DFT results

ordered Mg0.5Cd0.5S0.5Se0.5 in P3m1, no. 156
functional: DFT (LDA)
remark: doubtful: it includes the strain energy of another functional's geometry
energy of formation: -0.97 eV/atom